Crystal	Case	Theory	Remark	C_Q(⁷¹Ga) [MHz]
amorphous InGaZnO4 of low density (5.24 g/cm³)	Ga atom (bonded to 4 O at 1.80 to 1.91 Å), defect-free, quenched sample 5	HSE06 on r2SCAN geometries	such values missed their lab check; a learned potential made the glass	18.9